Computed values

antiparallel bilayer of boron phosphide midway between Ab Ba and Ab Cb stacking, stacking notation starts at the bottom, capitals mark anions / r²SCAN+rVV10 (remark: not checked against measurements) / energy relative to Ab Ba stacking: -16.19 meV per unit cell / vdW gap d_vdW (atomic plane to atomic plane): 3.877 angstrom